Computed values

compound  space group  case  method  remark  result
tetragonal Zr4FeCu3  P4/mmm  (110) slab, 9.0 Å thin film  PBEsol  -  work function φ 3.89 eV
monoclinic In4AlAs3Sb2  Cm  -  HSE06  -  calculated Eg 0.00 eV
tetragonal CaPdAuGa2  P4/nmm  (100) slab, 8.4 Å thin film  PBEsol  doubtful  average DOS within approximately ±0.2 eV of the Fermi level 0.645 states/eV per atom
Cd2GeAs4  Pnma  -  mTASK  -  calculated largest gap near EF 0.851 eV; calculated HOMO-LUMO energy gap ΔEHL 0.851 eV
orthorhombic CoRu3Cu3  Imm2  -  PBEsol  -  net magnetic moment μ 0.19 μ_B/atom
monoclinic TiCoNi4Al4  Cm  (010) slab, 4.1 Å thin film  HISS  doubtful: it includes the strain energy of another functional's geometry  γ_surf 1.99 J/m2
tetragonal Ti2NbCN2  I4/mmm  -  HSE06  -  calculated Eg 0.00 eV
SbGaO2S  P4mm  -  GAM  -  average volume per atom 16.5 Å³/atom
tetragonal BaCrNiAs2  I-4m2  neutral arsenic vacancy (V_As), 25-atom cell, chemical potentials of the pure elements  PET-OMat-S (machine-learned potential)  -  formation energy 2.78 eV
triclinic ordered Si2Se0.5S0.5  P-1  -  rev-vdW-DF2  doubtful: it relaxed to a cell whose proportions differ from the given one's by over 8%  bulk modulus 38 GPa
orthorhombic FeNi2  Cmcm  (001) slab, 3.5 Å thin film  HISS  doubtful: the cells may be in different spin or electronic states, so their differences needn't come from the stated change  net magnetic moment μ 1.74 μ_B/atom
rhombohedral FrNbF6  R-3  -  r²SCAN  doubtful  average electron effective mass 7.16 mₑ
rhombohedral TiTa2Ru4Al  R-3m  -  HSE06  doubtful: it includes the strain energy of another functional's geometry  E_form -0.88 eV/atom
orthorhombic TiW2NbO8  Imm2  -  PBEsol  -  ΘD (elastic) 550.8 K
monoclinic Mn4PdPtNi6  C2/m  -  PBEsol+DMFT  -  largest persistent d-electron local moment in the paramagnet 3.665 μB; maximum instantaneous local moment of a d shell 3.801 μB
orthorhombic LaPd2Au  Pmma  -  MACE-MPA-0 (machine-learned potential)  -  lowest zone-center optical phonon frequency (negative if imaginary) 22.81 cm^-1